First-principles data

Compound; Space group; Theory; Result
Fe4LaCa3O12; Pm; r²SCAN+U; "Bader partial charge averaged over Ca sites 1.62 e; Bader partial charge averaged over La sites 2.16 e; Bader partial charge averaged over Fe sites 1.95 e; Bader partial charge averaged over O sites -1.23 e"
RuAg3Br2F6; C2/m; r²SCAN; "Bader partial charge averaged over Ag sites 0.65 e; Bader partial charge averaged over Ru sites 2.45 e; Bader partial charge averaged over Br sites -0.40 e; Bader partial charge averaged over F sites -0.60 e"
YZrFe4Si4; P4/mmm; r²SCAN; "Bader partial charge averaged over Y sites 1.63 e; Bader partial charge averaged over Zr sites 1.62 e; Bader partial charge averaged over Fe sites 0.04 e; Bader partial charge averaged over Si sites -0.86 e"
Cd(H2PO4)2·2H2O; P2_1/c; r²SCAN+rVV10; "Bader partial charge averaged over Cd sites 1.45 e; Bader partial charge averaged over H sites 0.66 e; Bader partial charge averaged over P sites 3.88 e; Bader partial charge averaged over O sites -1.45 e"